Relaxed structures from a DFT study of N on O's site next to P on Si's site in HfSiO4 (I41/amd)

They can include metastable forms and reference structures, such as a clean host or a free molecule. Learned potentials proposed many of the starting structures, and made any amorphous part.

A periodic cell (Hf30NO119PSi29, charge -2), relaxed in DD-r2SCAN (26.9% exact exchange):
180
Lattice="9.8282 3.2761 8.9057 3.2761 -9.8282 -8.9057 -3.2761 9.8282 -8.9057" pbc="T T T"
O -0.006 1.2 -15.912
O 1.203 -3.28 -14.423
O 1.19 -0.036 -13.779
Hf 3.25 0.025 -13.364
Si 0.008 3.281 -13.373
O 3.276 -2.073 -12.945
O 3.1 2.026 -12.949
O 0.014 2.068 -12.315
O 0.02 4.489 -12.305
Si 3.273 -3.281 -11.88
Hf 0.002 -0.003 -11.885
Si 3.491 3.277 -11.934
O 2.063 -0.042 -11.455
O 4.473 0.029 -11.451
O -2.079 6.544 -11.456
O 2.064 -3.285 -10.814
O 4.482 -3.286 -10.815
O 2.161 3.279 -10.834
O 4.475 3.282 -10.579
Si 3.264 -6.555 -10.394
Si 3.265 -0.001 -10.383
Hf 0.096 3.277 -10.429
Hf 6.562 3.276 -10.29
O 6.533 -1.202 -9.974
O 0.052 1.209 -10.018
O 0.013 5.349 -9.983
O 6.569 1.205 -9.943
O 3.258 -7.762 -9.325
O 3.256 -5.345 -9.33
O 3.291 -1.223 -9.333
O 3.26 1.188 -9.298
O 3.246 5.37 -9.293
Hf 3.273 -3.275 -8.914
Si 0.035 0.002 -8.946
Si 6.544 -0.01 -8.89
Hf 3.267 3.277 -8.898
Si -0.007 6.55 -8.909
O 1.204 -3.288 -8.497
O 5.341 -3.267 -8.505
O 1.206 3.287 -8.504
O 5.359 3.28 -8.399
O 7.773 3.274 -8.445
O 5.32 -6.551 -7.889
O 1.234 -0.012 -7.881
O 5.34 0.002 -7.822
O 7.755 -0.011 -7.829
O -1.216 6.544 -7.843
O 1.196 6.562 -7.836
Hf 3.273 -6.551 -7.423
Si 6.547 -3.265 -7.435
Hf 3.252 0.004 -7.405
Si -0.002 3.287 -7.434
Si 6.572 3.276 -7.364
Hf 3.268 6.559 -7.42
O 3.266 -4.478 -7.012
O 3.268 -2.072 -7.015
O 3.272 2.071 -6.984
O 9.821 2.06 -7.007
O 3.266 4.497 -6.982
O 6.513 -4.469 -6.377
O 6.546 -2.062 -6.363
O 0.021 2.093 -6.36
O -0.004 4.494 -6.363
O -0.012 8.609 -6.365
O 6.578 2.064 -6.311
O 6.576 4.49 -6.312
Hf 6.542 -6.553 -5.99
Si 3.259 -3.271 -5.943
Hf 6.544 -0.008 -5.921
Si 3.275 3.282 -5.927
Si 9.816 3.266 -5.941
Hf -0.006 6.553 -5.934
Hf 6.547 6.559 -5.918
O 4.442 -6.548 -5.577
O 2.075 -0.004 -5.531
O 4.491 -0.005 -5.502
O 8.616 -0.005 -5.518
O 2.06 6.552 -5.513
O 4.479 6.559 -5.51
O 8.603 6.561 -5.509
O 2.054 -3.286 -4.873
O 8.605 -3.29 -4.864
O 4.459 -3.242 -4.872
O 2.071 3.289 -4.856
O 4.486 3.28 -4.861
O 8.615 3.275 -4.867
O 2.051 9.842 -4.864
Hf 6.523 -3.304 -4.461
Si 3.26 0 -4.459
Si 9.822 -0.015 -4.453
Hf -0.009 3.257 -4.463
Hf 6.553 3.278 -4.413
Si 3.269 6.564 -4.449
P 8.82 -6.552 -4.022
O 6.375 -5.3 -4.042
O 6.553 -1.213 -4.036
O -0.001 1.222 -4.022
O 6.549 1.203 -4.018
O -0.01 5.337 -4.039
O 6.552 5.355 -4.019
O 6.548 7.771 -4.036
O 3.255 -1.203 -3.38
O 9.817 -1.224 -3.387
O 3.27 1.208 -3.388
O 9.816 1.193 -3.39
O 3.28 5.355 -3.385
O 3.26 7.773 -3.383
O 9.688 -5.386 -3.329
Hf 3.267 -3.274 -2.971
Hf 9.81 -3.304 -2.968
Si 6.544 -0.012 -2.962
Hf 3.275 3.278 -2.966
Si 6.574 6.568 -2.958
Hf 3.259 9.855 -2.965
O 11.88 -3.289 -2.551
O 1.198 3.281 -2.55
O 7.742 -3.301 -2.541
O 5.323 -3.23 -2.538
O 5.347 3.276 -2.543
O 7.76 3.277 -2.544
O 5.328 9.836 -2.544
O 1.185 0.004 -1.907
O 5.33 -0.016 -1.906
O 7.756 -0.017 -1.904
O 5.353 6.577 -1.905
O 7.794 6.572 -1.913
Si 6.532 -3.268 -1.474
Hf 3.262 0 -1.497
Hf 9.819 -0.004 -1.491
Si 6.554 3.277 -1.454
Hf 3.284 6.557 -1.489
Si 6.542 9.824 -1.483
O 3.25 -2.068 -1.067
O 9.815 -2.074 -1.068
O 3.264 2.068 -1.087
O 9.851 2.062 -1.101
O 3.272 4.486 -1.087
O 9.848 -4.481 -1.038
O 6.555 -2.057 -0.408
O 6.552 2.042 -0.44
O 6.552 4.512 -0.443
O 6.544 8.623 -0.411
O 6.544 11.034 -0.418
Si 9.825 -3.266 0.014
Hf 0.003 -0.003 -0.009
Hf 6.544 0.024 0.008
Si 3.283 3.277 -0.015
Hf 6.573 6.53 -0.002
O 2.057 -0.012 0.402
O 4.467 -0.015 0.405
O 8.623 -0.009 0.405
O 4.478 6.57 0.404
O 8.631 6.563 0.401
O 4.475 3.274 1.041
O 8.641 3.289 0.968
O 8.617 -3.28 1.079
O 11.03 -3.263 1.081
Si 3.264 -0.014 1.473
Si 9.824 -0.007 1.478
Hf 6.546 9.816 1.484
Hf 6.61 3.279 1.663
O 6.542 -1.222 1.928
O 6.553 1.165 1.871
O 6.556 5.389 1.868
O 6.55 7.775 1.926
O 9.811 -1.214 2.547
O 3.233 1.19 2.53
O 9.837 1.189 2.547
Hf 9.718 3.279 2.932
Si 6.539 0.007 2.977
Si 6.542 6.545 2.975
N 5.316 3.277 3.347
O 7.848 3.275 3.258
O 7.739 0.01 4.055
O 7.743 6.543 4.051
Hf 9.813 0.021 4.447
O 9.826 2.054 4.887
O 6.412 2.111 5.578
Si 9.796 3.277 5.925
O 8.606 3.275 7.02

A periodic cell (Hf30NO119PSi29, charge +1, net moment 1 μB), relaxed in r2SCAN:
180
Lattice="9.8719 3.2906 8.956 3.2906 -9.8719 -8.956 -3.2906 9.8719 -8.956" pbc="T T T"
O 0.001 1.218 -16.005
Si 0 0.005 -14.925
O 1.217 -3.282 -14.51
O 1.216 0.009 -13.85
Hf 3.287 -0.007 -13.434
Si -0.017 3.293 -13.432
O 3.294 -2.075 -13.014
O 3.292 2.081 -13.024
O -0.003 2.08 -12.355
O -0.006 4.507 -12.359
Si 3.291 -3.29 -11.939
Hf 0.001 0.009 -11.937
Si 3.29 3.292 -11.942
O 2.078 0.006 -11.522
O 4.511 0.008 -11.526
O -2.08 6.587 -11.528
O 2.075 -3.287 -10.863
O 4.506 -3.296 -10.863
O 2.086 3.288 -10.858
O 4.532 3.288 -10.896
Si 3.284 -6.583 -10.453
Si 3.294 0.003 -10.449
Hf -0.002 3.294 -10.446
Hf 6.581 3.279 -10.406
O 6.585 -1.232 -10.029
O -0.008 1.22 -10.02
O 6.584 1.201 -10.031
O 0 5.367 -10.033
O 3.279 -7.801 -9.38
O 3.283 -5.37 -9.374
O 3.296 -1.212 -9.374
O 3.3 1.218 -9.373
O 3.297 5.361 -9.38
Hf 3.29 -3.291 -8.956
Si 6.587 -0.012 -8.955
Si 0 6.581 -8.956
Si -0.003 0.008 -8.942
Hf 3.283 3.29 -8.948
Hf -3.283 9.872 -8.948
O 1.212 -3.282 -8.537
O 5.367 -3.302 -8.537
O 1.212 3.289 -8.537
O 5.368 3.286 -8.538
O 7.795 3.289 -8.538
O 5.362 -6.586 -7.871
O 1.217 0.005 -7.87
O 5.373 -0.007 -7.88
O 7.801 -0.008 -7.879
O -1.214 6.581 -7.88
O 1.216 6.583 -7.882
Hf 3.272 -6.58 -7.474
Si 6.582 -3.297 -7.461
Hf 3.307 -0.002 -7.469
Si -0.004 3.29 -7.462
Si 6.581 3.287 -7.456
Hf 3.289 6.581 -7.467
O 3.286 -4.507 -7.048
O 3.291 -2.076 -7.048
O 3.289 2.073 -7.048
O 9.874 2.081 -7.047
O 3.289 4.502 -7.05
O 6.585 -4.513 -6.383
O 6.579 -2.081 -6.387
O -0.007 2.073 -6.385
O 6.584 2.072 -6.386
O 0.002 4.505 -6.387
O 6.579 4.504 -6.388
O -0.001 8.661 -6.384
Hf 6.524 -6.58 -5.957
Si 3.289 -3.291 -5.973
Hf 0.054 0.004 -5.958
Hf 6.587 -0.003 -5.969
Si 3.29 3.288 -5.97
Hf 0.001 6.582 -5.972
Hf 6.575 6.579 -5.978
O 4.491 -6.581 -5.553
O 2.087 -0.001 -5.552
O 4.511 0 -5.555
O 8.661 0.008 -5.554
O 2.076 6.574 -5.557
O 4.503 6.573 -5.561
O 8.649 6.581 -5.56
O 2.074 -3.288 -4.897
O 4.504 -3.293 -4.896
O 8.657 -3.269 -4.901
O 2.075 3.285 -4.895
O 4.505 3.285 -4.895
O 8.658 3.296 -4.894
O 2.075 9.854 -4.893
Hf 6.576 -3.284 -4.479
Si 3.304 -0.002 -4.473
Si 9.875 0.023 -4.48
Hf 0.004 3.3 -4.48
Hf 6.581 3.29 -4.481
Si 3.29 6.556 -4.484
O 6.57 -5.367 -4.064
O 6.584 -1.213 -4.06
O 0.009 1.215 -4.065
O 6.583 1.216 -4.06
O -0.001 5.369 -4.061
O 6.578 5.366 -4.064
O 6.575 7.795 -4.062
O 9.872 -5.341 -3.518
O 3.292 -1.216 -3.401
O 9.872 -1.192 -3.401
O 3.29 1.21 -3.396
O 9.875 1.229 -3.397
O 3.291 5.348 -3.401
O 3.292 7.767 -3.402
Hf 3.29 -3.29 -2.985
Hf 9.871 -3.225 -3.002
Si 0 0.002 -2.986
Si 6.583 0.002 -2.984
Hf 3.289 3.281 -2.982
Si 6.579 6.579 -2.987
Hf 3.291 9.802 -2.983
O 5.368 -3.291 -2.571
O 7.799 -3.293 -2.577
O 11.942 -3.291 -2.578
O 1.213 3.289 -2.567
O 5.364 3.287 -2.571
O 7.798 3.293 -2.571
O 5.361 9.883 -2.571
O 1.203 -0.001 -1.901
O 5.368 0 -1.906
O 7.797 0.003 -1.906
O 5.366 6.577 -1.908
O 7.793 6.581 -1.909
Si 6.584 -3.294 -1.497
Hf 3.292 -0.004 -1.489
Hf 9.873 0.018 -1.483
Si 6.581 3.29 -1.506
Hf 3.29 6.559 -1.485
Si 6.58 9.88 -1.495
O 9.868 -4.501 -1.12
O 3.289 -2.075 -1.075
O 9.868 -2.069 -1.083
O 3.297 2.07 -1.063
O 9.863 2.086 -1.062
O 3.299 4.494 -1.063
O 6.584 -2.079 -0.421
O 6.582 2.082 -0.416
O 6.58 4.499 -0.417
O 6.579 8.662 -0.423
O 6.576 11.093 -0.418
Si 9.865 -3.298 -0.02
Hf 6.581 -0.009 -0.002
Si 3.292 3.282 0.014
Hf 6.58 6.594 -0.007
O 2.078 0.004 0.421
O 4.51 0.003 0.421
O 8.653 0.011 0.421
O 4.508 6.57 0.421
O 8.653 6.58 0.418
O 8.654 -3.301 1.061
O 11.078 -3.303 1.06
O 4.502 3.287 1.109
O 8.658 3.295 1.109
Hf 6.58 3.295 1.433
Si 3.295 0.003 1.496
Si 9.869 0.005 1.495
Hf 6.584 9.876 1.492
O 6.583 -1.202 1.901
O 6.581 1.245 1.934
O 6.581 5.352 1.92
O 6.581 7.794 1.895
O 9.872 -1.214 2.566
O 3.3 1.221 2.573
O 9.863 1.222 2.573
Si 6.581 0.006 2.987
Si 6.581 6.588 2.977
O 5.396 3.332 3.477
O 7.765 3.332 3.477
O 7.797 -0.018 4.063
O 7.795 6.604 4.055
Hf 9.876 -0.007 4.477
P 6.58 3.351 4.455
O 9.87 2.082 4.888
N 6.58 2.108 5.506
O 8.629 3.289 7.015

A periodic cell (Hf30NO119PSi29), relaxed in r2SCAN:
180
Lattice="9.8719 3.2906 8.956 3.2906 -9.8719 -8.956 -3.2906 9.8719 -8.956" pbc="T T T"
O -0.005 1.211 -16.001
O 1.215 -3.285 -14.507
O 1.209 -0.006 -13.845
Hf 3.283 0.007 -13.437
Si 0.003 3.288 -13.432
O 3.292 -2.073 -13.017
O 3.259 2.067 -13
O 0.001 4.503 -12.354
O -0.001 2.075 -12.348
Si 3.289 -3.286 -11.941
Si 3.286 3.291 -11.939
O 2.069 -0.008 -11.516
O 4.507 0.006 -11.528
O -2.077 6.576 -11.524
O 2.074 -3.286 -10.864
O 4.505 -3.287 -10.867
O 4.519 3.291 -10.879
O 2.081 3.288 -10.849
Si 3.29 0 -10.451
Si 3.287 -6.582 -10.448
Hf 0 3.289 -10.443
Hf 6.588 3.292 -10.433
O 6.581 1.215 -10.062
O 6.582 -1.212 -10.042
O -0.022 1.213 -10.012
O 0.003 5.366 -10.031
O 3.288 -7.798 -9.375
O 3.284 -5.365 -9.376
O 3.294 -1.214 -9.373
O 3.293 1.215 -9.374
O 3.294 5.364 -9.377
Hf 3.291 -3.292 -8.956
Si 6.582 0.006 -8.969
Hf 3.288 3.29 -8.956
Si 0.001 6.58 -8.955
O 1.216 -3.285 -8.536
O 5.367 -3.288 -8.543
O 1.217 3.286 -8.53
O 5.371 3.29 -8.544
O 7.792 3.289 -8.542
O 5.354 -6.582 -7.891
O 1.209 0.001 -7.873
O 5.368 0.01 -7.892
O 7.795 0.012 -7.891
O -1.215 6.58 -7.879
O 1.216 6.579 -7.88
Hf 3.299 -6.582 -7.455
Si 6.581 -3.29 -7.464
Hf 3.292 -0.001 -7.471
Si -0.001 3.29 -7.458
Si 6.581 3.29 -7.46
Hf 3.293 6.581 -7.469
O 3.289 -4.503 -7.048
O 3.291 -2.074 -7.047
O 3.293 2.074 -7.047
O 9.869 2.077 -7.045
O 3.294 4.504 -7.05
O 6.572 -4.498 -6.385
O 6.584 -2.07 -6.394
O -0.004 2.076 -6.378
O 6.581 2.075 -6.387
O -0.001 4.505 -6.383
O 6.581 4.504 -6.387
O 0.003 8.654 -6.388
Hf 6.618 -6.581 -5.961
Si 3.291 -3.29 -5.971
Hf 0.023 0 -5.951
Hf 6.583 0 -5.974
Si 3.292 3.29 -5.972
Si 9.869 3.29 -5.966
Hf 0 6.583 -5.969
Hf 6.585 6.579 -5.974
O 4.5 -6.584 -5.554
O 2.082 -0.001 -5.556
O 4.508 -0.003 -5.559
O 8.657 0.006 -5.554
O 2.076 6.577 -5.554
O 4.507 6.581 -5.558
O 8.653 6.579 -5.548
O 2.076 -3.293 -4.895
O 4.503 -3.285 -4.894
O 8.662 -3.291 -4.894
O 2.077 3.292 -4.897
O 4.506 3.29 -4.896
O 8.654 3.291 -4.889
O 2.08 9.873 -4.893
Hf 6.578 -3.297 -4.482
Si 3.298 -0.003 -4.478
Si 9.871 0.008 -4.478
Hf 0.004 3.294 -4.475
Hf 6.58 3.29 -4.471
Si 3.293 6.577 -4.483
O 6.586 -1.217 -4.064
O 0.021 1.216 -4.053
O 6.58 1.212 -4.061
O -0.004 5.369 -4.059
O 6.579 5.366 -4.061
O 6.579 7.795 -4.061
O 6.55 -5.358 -4.044
O 9.903 -5.413 -3.449
O 3.29 -1.216 -3.403
O 9.871 -1.212 -3.404
O 3.293 1.213 -3.406
O 9.868 1.216 -3.393
O 3.293 5.367 -3.404
O 3.291 7.795 -3.406
Hf 3.293 -3.294 -2.984
Hf 9.872 -3.268 -3.002
Si 0.006 -0.001 -2.979
Si 6.582 -0.004 -2.986
Hf 3.29 3.289 -2.988
Hf 9.864 3.293 -2.972
Si 6.581 6.581 -2.985
Hf 3.29 9.851 -3.003
O 5.368 -3.283 -2.568
O 7.802 -3.297 -2.572
O 11.944 -3.296 -2.571
O 1.21 3.295 -2.57
O 5.362 3.29 -2.568
O 7.788 3.29 -2.564
O 5.364 9.878 -2.571
O 1.216 -0.001 -1.901
O 5.367 -0.005 -1.912
O 7.797 -0.003 -1.91
O 5.364 6.584 -1.912
O 7.795 6.582 -1.908
Si 6.585 -3.291 -1.495
Hf 3.294 -0.001 -1.492
Hf 9.87 0.007 -1.485
Si 6.573 3.29 -1.484
Hf 3.291 6.576 -1.491
Si 6.579 9.872 -1.493
O 9.874 -4.505 -1.104
O 3.289 -2.077 -1.075
O 9.876 -2.078 -1.085
O 3.28 2.074 -1.085
O 9.848 2.079 -1.056
O 3.28 4.504 -1.084
O 6.587 -2.078 -0.418
O 6.572 2.071 -0.418
O 6.57 4.509 -0.417
O 6.577 8.659 -0.417
O 6.582 11.089 -0.419
Si 9.876 -3.295 -0.011
Hf 0.006 0.002 0.004
Hf 6.585 0.004 0
Si 3.273 3.289 -0.008
Si 9.845 3.292 0.027
Hf 6.584 6.577 0
O 2.078 -0.003 0.418
O 4.507 0.003 0.418
O 8.662 -0.01 0.416
O 4.505 6.578 0.416
O 8.661 6.591 0.417
O 8.66 -3.3 1.065
O 11.088 -3.299 1.069
O 4.495 3.289 1.053
O 8.648 3.291 1.132
Si 3.292 -0.001 1.495
Si 9.873 0.001 1.496
Hf 6.535 3.291 1.529
Hf 6.581 9.874 1.49
O 6.578 -1.222 1.912
O 6.615 1.201 1.899
O 6.615 5.381 1.899
O 6.576 7.805 1.913
O 9.873 -1.216 2.569
O 3.283 1.209 2.573
O 9.869 1.214 2.577
Si 6.584 -0.002 2.982
Si 6.584 6.584 2.982
N 5.387 3.291 3.422
O 7.805 3.291 3.528
O 7.795 -0.004 4.065
O 7.795 6.586 4.066
Hf 9.877 -0.004 4.48
P 6.546 3.291 4.456
O 9.892 2.074 4.903
O 6.612 2.123 5.507
O 8.656 3.29 7.046
